Calculated properties

At the PBE+D3(BJ) level, ordered HfS0.5Se1.5 (space group P3m1) shows a lowest optical phonon at the zone centre (negative if imaginary) of 23.77 cm⁻¹.
According to SCC-DFTB+LJ (tight binding), a free-standing 2D crystal of C (+1.2% in-plane uniaxial strain perpendicular to the shortest lattice vector) has a lowest optical phonon at the zone centre (negative if imaginary) of 789.8 cm⁻¹.
According to DFT (PBEsol), ordered In0.5Al0.5BN2 (space group P3m1) has a lowest optical phonon at the zone centre (negative if imaginary) of 99.31 cm⁻¹.
According to PBE+D3(BJ), a free-standing 2D crystal of SnS2 has a lowest optical phonon at the zone centre (negative if imaginary) of 191.9 cm⁻¹.
According to DFT (PBE), w-BN (space group P63mc) (biaxially strained by -0.75% in the (0001) plane) has a lowest optical phonon at the zone centre (negative if imaginary) of 476.4 cm⁻¹.
At the PET-MAD-S 1.6 (machine-learned potential) level, LaAlO3 (space group I4/mcm) (+3% uniaxial strain along [001], other dimensions held) shows a lowest optical phonon at the zone centre (negative if imaginary) of 24.59 cm⁻¹.
At the SevenNet-l3i5 (machine-learned potential) level, HfWN2 (space group P-6m2) (remark: doubtful: it relaxed to a cell whose proportions differ from the given one's by over 8%) shows a lowest optical phonon at the zone centre (negative if imaginary) of 104.9 cm⁻¹.
At the PET-OMat-S (machine-learned potential) level, BaZrNi10 (space group P6/mmm) shows a lowest optical phonon at the zone centre (negative if imaginary) of 77.11 cm⁻¹.
According to GFN1-xTB (tight binding), ordered Ge0.25Si0.75 (space group P2/m) (-2.4% equibiaxial strain in (100), other strain components zero) has a lowest optical phonon at the zone centre (negative if imaginary) of 61.43 cm⁻¹.
At the DFT-LDA level, Fe2CoPd (space group P4/mmm) shows a lowest optical phonon at the zone centre (negative if imaginary) of 136.8 cm⁻¹.
According to r2SCAN+SOC, C15 ZrZn2 (space group Fd-3m) has a lowest optical phonon at the zone centre (negative if imaginary) of 107.8 cm⁻¹.
According to PBE+D3(BJ), CdSnS2 (space group R3m) (+1.5% uniaxial deformation along [1-100]) has a lowest optical phonon at the zone centre (negative if imaginary) of 34.95 cm⁻¹.